Simulation summary

Q: What does r²SCAN give for Ag2HgSiSe4 (#121)?
A: The volume is 25.9 Å3/atom.